DFT results

Formula & System & Functional & Remark & Longest Ir-C bond length in the adsorbate [Å] & Largest C-C bond length inside the adsorbate [Å] \\
\hline
Ir(C2H4)2Cp adsorbed on Ir(111) precovered with 5.6 NH per nm² & 1.61 nm² cell & rev-vdW-DF2 & the search may have missed a lower arrangement of the layer & 2.31 & 1.44 \\